Simulation summary

ferroelectric LiTaO3 (R3c), Ce on Li's site; r2SCAN; QTAIM charge of the Ce atom with the defect in the +3 charge state: 2.40 e; QTAIM charge of the Ce atom with the defect in the +2 charge state: 2.14 e; QTAIM charge of the Ce atom with the defect in the +1 charge state: 2.12 e
substitutional Si on the Ga site near the interface of Al2O3 on cation-terminated In0.5Ga0.5As(001), In0.5Ga0.5As side, 3.7 Å from interface 1, i.e. the upper (001) face of In0.5Ga0.5As with cation termination meeting Al2O3; HISS (remark: one site in one model; shallow levels aren't counted); thermodynamically stable charge state for all Fermi levels in the In0.5Ga0.5As gap: 1 e
copper (No. 225), ordered alloy formed by replacing 1 out of every 16 Cu atoms with S, neutral Im-3m Cu15S cell, [110] uniaxial tensile loading, all other stresses relaxed to zero; r2SCAN; lateral strain ε_lat parallel to [001] at 1% axial extension: -0.9 %; lateral strain ε_lat parallel to [001] at 2.5% axial extension: -2.3 %; lateral strain ε_lat parallel to [001] at 5% axial extension: -4.6 %; lateral strain ε_lat parallel to [001] at 6.2% axial extension: -5.9 %; lateral strain ε_lat parallel to [001] at 7.5% axial extension: -7.2 %; lateral strain ε_lat parallel to [001] at 8.8% axial extension: -8.6 %
titanium (No. 194), substitutional Ir impurity; r2SCAN; local magnetic moment on Ir: 0 μB; Ω_rel: -6.3 Å3; closest Ir-Ti contact: 2.75 Å
bare RuAl(110), ordered monolayer of the phosphonic acid C11H26NO3P (R-PO(OH)2 → RPO3H* + ½ H2, R = 11-aminoundecyl), 3.99 molecules per nm², 1 per cell; BEEF-vdW on rev-vdW-DF2 geometries (remark: this kind of calculation missed its lab check; r2SCAN+rVV10's magnetism here may be an artefact; such changes were mostly too negative); overlayer-induced change in work function ΔW: -1.89 eV
SiH3 adsorbed on Rh(111) precovered with 1.3 hfac per nm², 1.57 nm² cell, hfac: hexafluoroacetylacetonate; RPBE//rev-vdW-DF2 (remark: the same calculation in rev-vdW-DF2 missed its lab check on clean surfaces); formation energy with SiH4(g) and H2(g) as reference states: -1.61 eV
interstitial O near the interface of SiO2 on 4H-SiC(1-100), 1.8 Å into the 4H-SiC from interface 2, bonded to 1 C + 1 Si at charge +2, bonded to 3 Si at charge -2; HSE06 (remark: one site in one model; one charge is only metastable; includes a wider rearrangement of the stack; the defect moves or rebonds away from this site; this method missed its lab check; includes rebonding); optical transition level for charge -1 → 0 above EV of 4H-SiC: 1.14 eV; lattice relaxation energy following the vertical -1 → 0 transition: 3.97 eV; mass-weighted displacement ΔQ between charge states 0 and -1: 6.0 amu^½ Å
an extra Cd atom in porous organosilicate glass (SiCOH) with two methyl groups to three Si, charge 0, mean over cells' lowest sites; r²SCAN+rVV10 on r²SCAN geometries (remark: not checked against measurements; the glass is a bond-switching model); solution energy with respect to elemental bulk Cd: 1.03 eV; E_sol vs. isolated Cd atom: -0.30 eV
tetragonal (P42/nmc) HfO2 with Al on 12.5% of the cation sites and W on 6.25% of the cation sites, stress-free, one quasi-random Hf26Al4W2O64 cell; r²SCAN+rVV10 (remark: the tetragonal cell is distorted, and is tetragonal only on average); O effective coordination number: 2.9; mean bond length around O: 2.055 Å
gaseous PdO(OH), name: hydroxooxopalladium; G0W0@ωB97X-D3(BJ)//ωB97X-D3(BJ) (remark: not checked against measurements); EB of occupied level 1 (numbered from the HOMO, degenerate levels grouped): 10.4 eV; EB of occupied level 2 (numbered from the HOMO, degenerate levels grouped): 10.4 eV; EB of occupied level 3 (numbered from the HOMO, degenerate levels grouped): 11.1 eV; EB of occupied level 4 (numbered from the HOMO, degenerate levels grouped): 11.3 eV; EB of occupied level 5 (numbered from the HOMO, degenerate levels grouped): 11.7 eV; EB of occupied level 6 (numbered from the HOMO, degenerate levels grouped): 12.5 eV
conversion of Ru(acac)2(CO)2* to co-adsorbed Ru(acac)(CO)2* and acac* on Ru(10-15) covered beforehand with 8.9 H per nm², 1.69 nm² cell, acac: acetylacetonate; harmonic transition-state theory on rev-vdW-DF2 (remark: this method missed its lab check on clean surfaces' barriers; the barrier may be too high, as the path starts above the reactants' lowest state; DFT didn't follow the whole path; may be too fast, as any rise to the separated fragments isn't counted); log10(kf/s⁻¹) at 200 °C: 7.2; log10(kf/s⁻¹) at 300 °C: 8.1; log10(kf/s⁻¹) at 400 °C: 8.8
zinc blende indium(III) phosphide (No. 216), Na replacing In, charge -2, atom: In with 4 P at 2.50 to 2.58 Å, 4.2 Å from the defect; r2SCAN; ground-state q_Bader(In): 0.83 e; change in In Bader charge relative to the perfect crystal: -0.01 e